Si adatom on the Si-terminated (112) surface of C11b MoSi2, top atoms shifted to the lowest form found in the cut's own cell by r2SCAN (remark: not checked against measurements; a lower path may exist; may depend on the cell's size; this form of the face wouldn't be stable in equilibrium) -> Vineyard attempt frequency along [11-1] 5.1 THz, magnitude of the imaginary frequency at the saddle point, along [11-1] 3.6 THz